Calculated properties

DFT (LDA) predicts that PF5 (P63/mmc) (on the lattice of AsF5) has a theoretical minimum direct band gap of 7.256 eV.

PET-OMat-S (machine-learned potential) gives AlB2-type niobium diboride a lowest zone-center optical phonon frequency (negative if imaginary) of 406.4 1/cm.

DFT (PBE) predicts that Ag2LiScF6 (Fm-3m) (under an applied pressure of 6 GPa) has an electron effective mass of 0.46 m0.

MACE-MPA-0 (machine-learned potential) predicts that MoAg (Cmmm) (+1.2% uniaxial strain along [100]) has a volume per atom of 16.5 A^3/atom.

AM05 predicts that CsCl-type TiCo (-2.25% [111] uniaxial strain) (remark: doubtful) has a volume per atom of 12.5 A^3/atom.

DFT (PBE) predicts that ScGaO3 (C2/m) (ε_biax = +2.4% in the (010) plane) has a volume per atom of 12.6 A^3/atom.

LAK predicts that ZnSnN2 (zinc tin nitride) (P21/c) has a harmonic average of the effective mass of holes over crystal directions of 0.306 m0.

HSE06@PBE gives Sr2ZrSnO6 (P4/mmm) a theoretical energy gap of 5.46 eV.

DFT (PBE) gives a two-dimensional (2D) nanosheet of Hf2TaS2Se4 a WF of 5.03 eV.

DFT (PBEsol) predicts that Sc3AlO6 (R3) has a theoretical minimum direct band gap of 4.447 eV.

DFT (r2SCAN) gives HfMoCAs (P3m1) a DOS near E_F (about ±0.2 eV) of 0.443 states/eV per atom and a Fermi velocity averaged over the Fermi surface of 3.434 10⁵ m/s.

MACE-MPA-0 (machine-learned potential) predicts that HfGeN2 (P4/mmm) has a volume per atom of 11.9 A^3/atom.

PBE+U predicts that KBiV2O6 (P4mm) has an a-axis length of 5.414 Å and a lattice constant c of 4.927 Å.

DFT (PBE) predicts that MgZn5O6 (P3m1) (+1.6% biaxial strain parallel to (10-10), zero out-of-plane strain) (remark: doubtful: the differences between the cells may be largely numerical noise or rounding) has a harmonic average of the effective mass of holes over crystal directions of 0.570 m0.

DFT (LDA) predicts that Pb2SnTiO6 (P4mm) has a formation energy per atom of -2.20 eV atom⁻¹.

DFT (PBE) predicts that CdHgSTe (Pmm2) (ε_biax = -1% in the (001) plane) has a volume per atom of 31.0 A^3/atom.